First-principles data

Formula & Symmetry & Case & Functional & Remark & Electron affinity χ [eV] \\
\hline
BiSb3Te2Se4 & - & sheet & HSE06@PBE & doubtful & 4.72 \\
chalcopyrite AgGaSe2 & I-42d & (110) surface, 6.4 Å film & PBE & - & 4.11 \\
tetragonal LiBeAs & #129 & (100) slab, 9.4 Å slab & PBE & - & 3.14 \\
AlB2N3 & - & two-dimensional crystal & PBE+D4 & - & 1.40 \\
scheelite-type AgReO4 & - & (001) slab, 11.6 Å slab & PBE & - & 5.00 \\
orthorhombic ordered Ga0.2Al0.8As & #44 & (100) slab, 6.0 Å slab & HSE06@PBE & - & 4.85 \\
monoclinic ordered Sb2Se1.5Te1.5 & #12 & (010) slab, 4.1 Å slab & PBEsol & - & 3.75 \\
HfGeO4 & I41/a & (001) surface, 7.8 Å film & PBEsol & - & 3.90 \\